DFT results

1. TS1 for aqueous H₃PO₄ cleavage of the W-N bond in WO₂(OH)-NHWO₂OH, a cluster for the oxidised W nitride surface, 3 further explicit waters, etchant at 1 mol/L, a path on which the metal first binds the new group; at this point: W-O forms and H transfer: ωB97M-V/SMD//B3LYP-D4 W-N Wiberg bond order (bond to the leaving group) 0.45, intrinsic atomic orbital charge on the central W 2.06 e, intrinsic atomic orbital charge on the leaving N -0.95 e, W-O Wiberg bond order (forming bond) 0.08